Cu2B2S3Se in C2, C2 site ordering, fraction of unlike pairs = 42%; PET-OMAD-S (machine-learned potential); enthalpy of formation -0.35 eV per atom
ScPS2Se2 in P1; PET-OMat-S (machine-learned potential); enthalpy of formation -0.75 eV per atom
Hg6SSe2Te3 in Pmm2; PET-OMAD-S (machine-learned potential); enthalpy of formation -0.15 eV per atom
Rb2K2Cd2SnSi in Amm2; r²SCAN; enthalpy of formation -0.18 eV per atom
Hf2In2C in R-3m; r²SCAN+SOC; enthalpy of formation -0.65 eV per atom
ScSbSTe2 in Imm2; r²SCAN; enthalpy of formation -0.75 eV per atom
Cr4C3O in Cmmm; HSE (remark: doubtful: it includes the strain energy of another functional's geometry); enthalpy of formation -0.19 eV per atom
AuAg2S2 in C2/m; GGA-PBEsol; enthalpy of formation 0.00 eV per atom
TiNb2NiSi4 in Pm; GGA-PBEsol; enthalpy of formation -0.55 eV per atom
MoNbS4 in P-6m2; rev-vdW-DF2; enthalpy of formation -1.11 eV per atom
RaSr2Hg6As6 in P-31m; MS0; enthalpy of formation -0.50 eV per atom
ZrAuAl in Pnma; r²SCAN; enthalpy of formation -0.70 eV per atom
CuZrF6 in I4/m; GGA-PBEsol; enthalpy of formation -2.85 eV per atom
BiSbS3 in C2/m; HSE (remark: doubtful: it includes the strain energy of another functional's geometry); enthalpy of formation 0.32 eV per atom
MnNbCo4 in F-43m; RPA@PBEsol (remark: doubtful: it includes the strain energy of another functional's geometry); enthalpy of formation -0.13 eV per atom
La2Ru2GaSi in P4mm; PET-OMat-S (machine-learned potential); enthalpy of formation -0.64 eV per atom